Calculated properties

Crystal; Symmetry; System; Method; Remark; Calculated bandgap [eV]
Cu2HgSnSTe3; Cm; external pressure of 4.5 GPa; HSE06; doubtful; 0.63
Cd3SeTe2; I-4m2; -; HSE06@PBE; -; 1.27